Computed values

- 4H-silicon carbide in #186, C_Si–Hᵢ pair, 4H polytype, charge 0, spin 1/2, on the hexagonal site of Si, about Cs symmetry, nucleus: Si with 4 C at 1.88 to 1.90 Å, 2.62 Å from the atom with the most spin, mean of 2 alike: DD-PBE0 on HSE06 geometries site spin magnetisation (Voronoi-cell integration) 0.036 electrons
- diamond cubic Si in Fd-3m, C on Si's site next to interstitial Cr, charge 0, spin 2, about Cs symmetry, nucleus: Cr with 1 C at 2.08 Å and 8 Si at 2.39 to 2.95 Å, part of the defect and with the most spin: PBEsol on HSE06 geometries site spin magnetisation (Voronoi-cell integration) 3.102 electrons